LC-ωPBE-D3(BJ)/SMD//B3LYP-D4 predicts that the reaction of HCl with Si(OSiH₃)F₂–OSiH₃ (model compound for SiO₂) that cleaves the Si–O linkage in aqueous solution (1 M pre-complexed etchant, +3 explicit H2O, associative route) (remark: this method missed its lab check; the change with temperature is unreliable) has a log₁₀(k_TST/s⁻¹) per bond (80 °C, [preassociated etchant] = 1 M) of -2.4.
a collision-limit estimate on r2SCAN-D4//PBE0-D3(BJ) with Lindemann falloff gives the gas-phase reaction Al(iPr-amd)(CH3)2 → Al(iPr-amd)(CH3) + CH3 (iPr-amd: N,N'-diisopropylacetamidinate) (remark: not checked against measurements) a decadic logarithm of the maximum rate coefficient in s⁻¹ at 300 °C in 100 Pa of N₂ of -12.1.